LDA predicts that Ag4HfSe2S2 in P-421m has a formation energy of -0.46 eV/atom.

r2SCAN gives ordered WSe₀.₅Te₁.₅ in P3m1 (remark: doubtful: it includes the strain energy of another functional's geometry) a formation energy of -0.19 eV/atom.

PET-OMat-S (machine-learned potential) gives PdPt₃ in P4/mmm a formation energy of -0.02 eV/atom.

r2SCAN predicts that KLaV₂O₆ in P4/mmm (remark: doubtful: it includes the strain energy of another functional's geometry) has a formation energy of -2.93 eV/atom.